Calculated properties

Calculations on cubic Ca₃F₃N [Pm3̄m] with the Bethe-Salpeter equation for an X-ray absorption spectrum (on r2SCAN's bands) yield a σ_abs at the first N K-edge XAS peak (BSE) of 3.60 Mb.
Calculations on orthorhombic HgS₃Zn₂ [Cmc2₁] with r2SCAN+rVV10 with the gap of HSE06, with independent particles yield a maximum principal long-wavelength index of refraction of 2.44 and a single-oscillator energy E_0 of 5.8 eV.
Calculations on orthorhombic Li₆MgSn₂ [Pnnm] with r2SCAN yield a bulk elastic modulus of 31 GPa.
With r2SCAN with the coupling to phonons, we obtain for Ba7Cu5 [C2/m] a linear specific heat coefficient γ_el (r2SCAN, incl. any SOC correction) of 32.28 mJ/(mol K²).